GeCSi6 in No. 6 by revPBE → DOS near EF (about ±0.2 eV) 0.078 states/eV per atom
Co3Sn3Si in No. 8, +1% biaxial strain in the (001) plane by DFT-LDA → DOS near EF (about ±0.2 eV) 0.603 states/eV per atom, strain energy 1.796 meV atom⁻¹, direction-averaged in-plane stress σip (positive for tension) 1.658 GPa
YAu2Tl in No. 225, at 1.5 GPa by revTPSS → DOS near EF (about ±0.2 eV) 0.422 states/eV per atom, average Fermi velocity 8.722 10⁵ m/s
TaNbC2 in Cm, on the lattice of TaNbN2 by GGA-PBE → DOS near EF (about ±0.2 eV) 0.749 states/eV per atom